DFT results

* Fe5W4Ge (P4/mmm, No. 123): r2SCAN meta-GGA spectral reflectance at 589 nm 52.52 %, refractive index at a wavelength of 193 nm 1.350
* GaCaP2O8 (C2/m, No. 12), constrained to the BaGaP2O8 lattice: DFT (PBEsol) spectral reflectance at 589 nm 3.965 %, refractive index at a wavelength of 589 nm 1.459, extinction coefficient at 589 nm 0.174, refractive index at a wavelength of 193 nm 1.973, extinction coefficient at 193 nm 0.387
* AlVBi2O6 (P4/mmm, No. 123): DFT (PBEsol) spectral reflectance at 589 nm 16.76 %, refractive index at a wavelength of 589 nm 2.292, extinction coefficient at 589 nm 0.419, refractive index at a wavelength of 193 nm 1.868, extinction coefficient at 193 nm 2.420
* ordered AuAl0.5Ga0.5Se2 (I-4, No. 82): DFT (PBEsol) spectral reflectance at 589 nm 33.68 %, refractive index at a wavelength of 589 nm 3.086, extinction coefficient at 589 nm 1.385, refractive index at a wavelength of 193 nm 2.143, extinction coefficient at 193 nm 1.836
* YCa2SbO6 (Fm-3m, No. 225): G0W0+BSE spectral reflectance at 589 nm 10.46 %, refractive index at a wavelength of 589 nm 1.956
* In2B2Al3As7 (R3m), -3% biaxial strain in the (0001) plane: r2SCAN meta-GGA spectral reflectance at 589 nm 31.97 %, refractive index at a wavelength of 589 nm 3.563, extinction coefficient at 589 nm 0.355, refractive index at a wavelength of 193 nm 1.453, extinction coefficient at 193 nm 2.784
* Zn17Y2 (R-3m, No. 166): DFT-LDA spectral reflectance at 589 nm 65.61 %, refractive index at a wavelength of 589 nm 4.292, extinction coefficient at 589 nm 4.681, refractive index at a wavelength of 193 nm 0.407, extinction coefficient at 193 nm 2.052
* NiAs-type BaO (P6_3/mmc, No. 194), constrained to the RaO lattice: HSE06+BSE spectral reflectance at 589 nm 13.90 %, refractive index at a wavelength of 589 nm 2.189; vs observed: unstrained BaO (rock-salt, Fm-3m): refractive index = 1.98 (at 589 nm)
* LiBSe2 (I-42d): HSE06+BSE spectral reflectance at 589 nm 20.36 %, refractive index at a wavelength of 589 nm 2.644
* Hf2VIn (P4/mmm), +1% biaxial strain in the (001) plane, other dimensions held: r2SCAN meta-GGA spectral reflectance at 589 nm 48.07 %, refractive index at a wavelength of 589 nm 4.044, extinction coefficient at 589 nm 2.389, refractive index at a wavelength of 193 nm 1.128, extinction coefficient at 193 nm 2.002
* NbCuO3 (P2_1/c, No. 14), (100) plane strained biaxially by +1.6%: DFT (PBEsol) (remark: doubtful: two programs disagree under PBEsol) spectral reflectance at 589 nm 35.83 %, extinction coefficient at 589 nm 1.502
* CrIrTe (Cmcm), at 6 GPa: SCAN+rVV10 spectral reflectance at 589 nm 54.77 %, refractive index at a wavelength of 589 nm 5.199, extinction coefficient at 589 nm 2.748, refractive index at a wavelength of 193 nm 1.499, extinction coefficient at 193 nm 2.039
* YGa2B2N5 (R3m, No. 160): DFT (PBEsol) spectral reflectance at 589 nm 25.07 %, refractive index at a wavelength of 589 nm 3.002, extinction coefficient at 589 nm 0.085, refractive index at a wavelength of 193 nm 2.396, extinction coefficient at 193 nm 1.058
* In5C3N (P6_3mc, No. 186): DFT (PBEsol) spectral reflectance at 589 nm 41.08 %, refractive index at a wavelength of 589 nm 4.266, extinction coefficient at 589 nm 1.108, refractive index at a wavelength of 193 nm 1.716, extinction coefficient at 193 nm 1.980
* Mn2CaAs2 (P4/nmm, No. 129): r2SCAN meta-GGA (remark: not the ground state) spectral reflectance at 589 nm 38.35 %, refractive index at a wavelength of 589 nm 2.735, refractive index at a wavelength of 193 nm 1.634, extinction coefficient at 193 nm 2.061
* H4PdO2I2 (Pmna), at 2.5 GPa: TASK spectral reflectance at 589 nm 20.11 %, refractive index at a wavelength of 589 nm 2.552, extinction coefficient at 589 nm 0.401, refractive index at a wavelength of 193 nm 2.082, extinction coefficient at 193 nm 0.129